PBE predicts that GeSi2 (Cm, #8) has a calculated energy band gap of 0.54 eV.
MACE-MPA-0 (machine-learned potential) gives Pt4Co2Ge3 (Amm2) (-1% biaxial strain in the (001) plane) a mean atomic volume of 14.3 Å³/atom.